DFT results

| formula | symmetry | system | method | remark | result |
|---|---|---|---|---|---|
| low-density a-InGaZnO4 (ρ = 5.24 g/cm³) | - | O atom (neighbours Zn at 1.91 Å (which has 4 O), In at 2.06 Å (5 O), In at 2.10 Å (5 O); 2.82 Å from the defect) at interstitial H (charge -1; as H on metal; nearest metals Zn at 1.6 Å, In at 2.0 Å, Ga at 2.9 Å, Ga at 3.1 Å and In at 3.3 Å) | DFT (r2SCAN) | such values missed their lab check; a learned potential made the glass; usually not the lowest form at this charge; the sign means little, as η is near 1 | ¹⁷O NMR quadrupolar coupling parameter C_Q 2.33 MHz; EFG asymmetry parameter η 0.88 |
| α-cristobalite SiO2(101) surface with 4.9 single silanol groups per nm² | - | C atom (in C2H6InO3; bonded to 3 H and In) of the adsorbed product of the step O-InMe2* + O3 → O-InMe(OOOMe)* (earlier: InMe3 binds at O-H and loses Me as CH4), at a coverage of 0.61/nm² | r2SCAN ΔSCF on r2SCAN+rVV10 geometries | not checked against measurements; the product may have lower forms | C 1s BE shift relative to C coordinated to 3 H and one In in trimethylindium (TMI) vapor 0.55 eV; initial-state part of the C 1s shift (relative to C bonded to 3 H and In in gaseous InMe3) 1.15 eV; final-state (screening) part of the C 1s shift (relative to C bonded to 3 H and In in gaseous InMe3) -0.60 eV |
| SiMe3(NMe2) adsorbed on TiN(111), with a full layer of O in the places of the next N | - | coverage 1.08 × 10¹⁴ cm⁻², molecular state | vdW-DF2 | an idealized termination; a bond of the surface opens | min. d(N–Ti), adsorbate N to surface Ti 2.18 Å |
| gas-phase dissociative ionization e⁻ + butyrolactone → C4H5O2 (SMILES O=C1[CH]CCO1) + H⁺ + 2 e⁻ | - | parent molecule: γ-butyrolactone | CCSD(T)//ωB97X-D3(BJ) | - | thermodynamic threshold energy at 0 K 17.65 eV |
| MeOH adsorbed on amorphous Si2N2O with 1.7 NH2, 3.4 OH and 3.4 NH per nm² | - | coverage 0.85 × 10¹⁴ cm⁻², molecular state | r2SCAN+rVV10 | not checked against measurements; one small patch, and a learned potential made the glass; the surface is metastable, as it has a lower form | energy of adsorption, negative when adsorption is favorable -0.96 eV |
| gaseous SiMe2Br2 | - | name: dibromodimethylsilane | binary-encounter-Bethe (BEB) theory on Hartree-Fock orbitals with an ωB97M-V threshold | not checked against measurements | 12 eV total electron ionisation (EI) cross-section 0.483 Å²; 15 eV total electron ionisation (EI) cross-section 2.46 Å²; 20 eV total electron ionisation (EI) cross-section 6.47 Å²; 30 eV total electron ionisation (EI) cross-section 11.8 Å²; 50 eV total electron ionisation (EI) cross-section 15.7 Å²; 70 eV total electron ionisation (EI) cross-section 16.2 Å² |
| AlClF2 surface species on a RuAl(100) slab with aluminum termination | - | - | r2SCAN+rVV10//rev-vdW-DF2 | the same calculation in rev-vdW-DF2 missed its lab check | E_ad (negative = bound) -3.07 eV; formation energy relative to Al(s), HCl(g), HF(g) and H2(g) -6.65 eV |
| isolated neutral P–Ru diatomic system | - | lowest electronic state located, positive if the negative end points away from Ru | scalar-relativistic r2SCAN | - | μ at 1.1 Å separation 1.69 D; μ at 1.2 Å separation -1.69 D; μ at 1.3 Å separation -0.79 D; μ at 1.4 Å separation -0.18 D; μ at 1.5 Å separation 0.26 D; μ at 1.6 Å separation 0.62 D |
| RhCl(CO)2 + SiCl2 → Rh(SiCl3)(CO)2 (insertion, gas phase) | - | - | ωB97X-D3(BJ) | - | partial charge on the product's rhodium atom (Hirshfeld scheme) 0.06 e; partial charge on the product's silicon atom (Hirshfeld scheme) 0.20 e |
| Pt2CaGe2 | P4/nmm, No. 129 | - | DFT (r2SCAN) | not checked against measurements; the phonons aren't converged; the lattice has imaginary phonons at 295 K in one or more functionals | product of bulk resistivity and electron mean free path for current along a, with constant mean free path 9.53 ×10⁻¹⁶ Ω m²; (ρ₀λ)_c, constant mean free path 85.3 ×10⁻¹⁶ Ω m²; direction-averaged ρ₀λ product (constant mean free path approximation) 13.5 ×10⁻¹⁶ Ω m² |
| gaseous RhF2(NH2) | - | name: amidodifluororhodium | ωB97M-V//ωB97X-D3(BJ) | a ground state's spin is unsure | cation relaxation energy (E_relaxed − E_neutral geometry) -0.34 eV; change in anion energy upon geometry optimization from the neutral structure -0.47 eV |
| AlCl⁺ + Br + 2e⁻ channel in electron ionization of gaseous AlClBr | - | - | CCSD(T)//ωB97X-D3(BJ) | not checked against measurements | thermodynamic threshold energy at 0 K 11.52 eV |
| free-standing (011) slab of polar orthorhombic (Pca21) ZrO2 with 8 cation layers | - | polar direction [001], 1×2 periodicity, adsorbed F⁻ (positive face) and F substituting for lattice O (negative face), each at 3 per 76 Å² cell | r2SCAN on r2SCAN+rVV10 geometries | not checked against measurements; it may have no barrier to the lower form; only metastable | vacuum level offset ΔE_vac (positive polar face minus negative polar face) 0.42 eV |
| gas-phase reaction TiCl(OH)3 → Ti(OH)3 + Cl | - | - | a collision-limit estimate on PBE0-D3(BJ) | not checked against measurements | upper-bound log10 k(p→∞) at 200 °C, with k in s⁻¹ -28.0; upper-bound log10 k(p→∞) at 300 °C, with k in s⁻¹ -20.2; upper-bound log10 k(p→∞) at 400 °C, with k in s⁻¹ -14.7 |
| chd adsorbed on Rh(111) | - | chd: 1,3-cyclohexadiene | r2SCAN+rVV10//rev-vdW-DF2 | the same calculation in rev-vdW-DF2 missed its lab check; the slab's lower magnetic state isn't used | E_ad (negative = bound) -2.81 eV; energy of formation from CH4(g) and H2(g) 4.59 eV |
| Si–N bond cleavage in the silicon nitride cluster model Si(NHSiH3)2(OH)-NHSiH3 by HF with acetic acid in aqueous solution | - | associative route in 1 M pre-associated etchant with 3 extra explicit solvent waters | PBE0-D3(BJ)/SMD//B3LYP-D4 | this method missed its lab check; the change with temperature is unreliable; ωB97M-V's Si-N barriers are far below those from measured etch rates | log10(k_Eyring/s⁻¹) per bond at 80 °C with 1 mol/L pre-associated etchant 5.0 |
| Sn interstitial within a freestanding 1T-SnSe2 monolayer | - | - | dielectric-dependent range-separated hybrid r2SCAN | a shallow level, mostly set by the cell's size; depends on the cell's size; the same atoms are lower as another defect; such values missed their lab check | double donor level (+2/+1) above E_v 1.04 eV; double donor level (+2/+1) below E_c 1.32 eV; ε(+2/+1) vs. vacuum -6.00 eV |
| water-induced In–N bond scission in aqueous InCl2(H2O)-NH2 (a molecular model of InN) | - | hydrolysis pathway, in pure water, 3 extra water molecules treated explicitly | B3LYP-D4/C-PCM | this method missed its lab check; the metal has fewer neighbors than in many solids, so may react far more easily than its film; the metal may hold too few waters; ωB97M-V's barriers on metals are below measured ones | Gibbs free energy increase at 25 °C between the two points that define the ωB97M-V barrier 53.1 kJ/mol |
| rutile SnO2 | P42/mnm, No. 136 | Sn-site Y, most stable geometry for each charge state | hybrid DFT (HSE06) | the supercell may bias an open shell's anisotropy; not checked against measurements | defect level E(0/-1) − E_v, hydrostatic strain with ΔV/V₀ = -1.5% 0.527 eV; defect level E(0/-1) − E_v, hydrostatic strain with ΔV/V₀ = +1.5% 0.545 eV; (0/-1) charge transition level above the VBM at -2% biaxial strain in the (001) plane 0.536 eV; (0/-1) charge transition level above the VBM at +2% biaxial strain in the (001) plane 0.559 eV; (0/-1) charge transition level above the VBM at -1% strain under uniaxial stress along [100] 0.538 eV; (0/-1) charge transition level above the VBM at +1% strain under uniaxial stress along [100] 0.539 eV |
| AuMg2 | Pnma, No. 62 | after r2SCAN structural relaxation, unit cell with b < a < c | DFT-PBEsol | - | product of bulk resistivity and electron mean free path for current along a, with constant mean free path 12.0 ×10⁻¹⁶ Ω m²; resistivity–mean free path product for transport along b, constant-λ approximation 10.0 ×10⁻¹⁶ Ω m²; (ρ₀λ)_c, constant mean free path 10.2 ×10⁻¹⁶ Ω m²; ρ×λ figure of merit (constant mean free path, from the isotropic average of the conductivity tensor) 10.7 ×10⁻¹⁶ Ω m² |
| amorphous oxide of Ga and Zn in the atomic ratio 1:2 | - | O atom (bonded to 1 Ga and 3 Zn at 1.87 to 2.11 Å), pristine structure from quench run 2 | r2SCAN with semicore states | such values missed their lab check; a learned potential made the glass | ¹⁷O NMR quadrupolar coupling parameter C_Q -2.31 MHz |
| Pd–S bond scission on electron attachment to gas-phase PdS giving Pd⁻ and neutral S | - | - | PBE0-D3(BJ)//ωB97X-D3(BJ) | not checked against measurements | thermodynamic threshold energy at 0 K 2.18 eV |
| intermediate in the aqueous cleavage of the Zr-N bond of Zr(OH)3-NHZr(OH)3 (a cluster model of the oxidised surface of a nitride of Zr) by HF with H3O⁺ | - | 3 further explicit waters, etchant at 1 mol/L, its parts already together, a path on which the metal first binds the new group; at this point: with the bond whole and a new group other than water on the metal | ωB97M-V/SMD//B3LYP-D4 | - | Zr-N WBO (bond to leaving group) 0.41; central Zr atomic charge (IAO) 1.78 e; IAO charge on the leaving N -0.97 e; Wiberg bond index of the newly formed Zr–F bond 0.68 |
| BF2 adsorbate on Ir(111) | - | - | RPBE//rev-vdW-DF2 | the same calculation in rev-vdW-DF2 missed its lab check | formation energy relative to HF(g), BH3(g) and H2(g) -3.14 eV |
| SiCl2N(CH3)2* → N(CH3)2* + SiCl2* on the Si-terminated (10-11) surface of hexagonal MoSi2 | - | - | rev-vdW-DF2 | this method missed its lab check; no saddle was found on the path | top of the proposed energy profile, referenced to the adsorbed reactant 0.48 eV |
| alpha-Al2O3 | R-3c | Ge on Al's site next to a vacancy of Al, charge 0, spin 1, about C1 symmetry, nucleus: Al with 6 O at 1.79 to 2.04 Å, 1.94 Å from the atom with the most spin, mean of 2 alike | DD-PBE0 on HSE06 geometries | the ground state is unsure; the isotropic part lacks core polarization | isotropic ²⁷Al HFCC -8.09 MHz; axial hyperfine coupling constant b of ²⁷Al with A∥ = a + 2b 0.71 MHz |
| wurtzite AlN with Lu on 8.33% of the cation sites | - | (0001) film at 0% biaxial strain, one quasi-random Al44Lu4N48 cell | DFT (r2SCAN) | not checked against measurements | static k value perpendicular to the c-axis at fixed strain 8.20; κ_33 (static, fixed strain) 9.95 |
| AlN(0001), with NH2 on three in four of the top Al atoms and NH3 on the rest | - | reaction N-H* + Ru(tmm)(CO)3 → N-Ru(CO)3(tmm·H)* (with one of the surface's NH2 pulled off it and onto the Ru in the product's settled form, so that the unit has no bond to the surface; Ru(tmm)(CO)3 = tricarbonyl(trimethylenemethane)ruthenium), 1.00 nm² cell, gas at 10 Pa | transition-state theory on r2SCAN+rVV10 | this method missed its lab check on sticking probabilities; a lower path may exist; other bonds change too; the polar slab has an unscreened field; with estimated vibrations | log10 of the pre-exponential factor for the reaction from the adsorbed state in s⁻¹ at 250 °C 13.2; log10 k_fwd (k_fwd in s⁻¹, adsorbed reactant) at 250 °C -10.6 |
| amorphous Ga-Zn oxide (Ga:Zn = 2:1) | - | Ga atom (bonded to 4 O; 2.96 Å from the defect) at an O vacancy holding one H (charge +1; as H on metal; the missing O was bonded to 3 Ga; nearest metals Ga at 1.9 Å, Ga at 2.4 Å, Ga at 2.6 Å, Ga at 3.0 Å and Zn at 3.3 Å) | DFT (r2SCAN) | such values missed their lab check; a learned potential made the glass; includes a lasting rearrangement of the glass | nuclear quadrupole coupling constant C_Q of ⁷¹Ga 19.8 MHz; EFG asymmetry parameter η 0.89 |
| trimethylaluminum (TMA) on Cl-terminated Si(111) (one Cl per top-layer Si atom) | - | coverage 0.87 × 10¹⁴ cm⁻², molecular state | r2SCAN+rVV10 | at best metastable, as a reacted form is lower in r2SCAN+rVV10 | Bader charge on the adsorbate (net, positive for electron loss) 0.01 e; adsorption-induced vacuum level shift 0.07 eV |
| amorphous multicomponent oxide with In, Ga and Zn cations in a mole ratio of 2:1:1 | - | O atom (bonded to 1 In, 1 Ga and 2 Zn at 1.81 to 2.55 Å), pristine structure from quench run 5 | LAK on r2SCAN geometries | such values missed their lab check; a learned potential made the glass | ¹⁷O NMR quadrupolar coupling parameter C_Q -4.36 MHz |
| Mg-doped antipolar orthorhombic Pbca Hf0.5Zr0.5O2 with 3.12% Mg on the cation sites and 1.56% charge-compensating O vacancies on the O sites | - | in-plane lattice fixed to the polar phase's (111) plane at 0% biaxial strain, most stable orientation of this phase, one Zr16Hf15MgO63 special quasirandom structure | DFT-PBEsol | not checked against measurements | total energy relative to the ferroelectric orthorhombic (Pca2_1) film -9.7 meV per formula unit |